DFT results

PBEsol on HSE06 geometries predicts that Be on Si's site in α-quartz SiO2 (P3221) (charge -1, spin 1/2, about C1 symmetry, nucleus: Be with 4 O at 1.55 to 1.65 Å, part of the defect, 1.65 Å from the atom with the most spin) has an isotropic ⁹Be hyperfine coupling a of 2.93 MHz, an axial ⁹Be hyperfine coupling b (A∥ = a + 2b) of 0.81 MHz, a quadrupole coupling eQVzz/h of ⁹Be of 0.81 MHz and a net spin on the atom (in its Voronoi cell) of -0.007 electrons.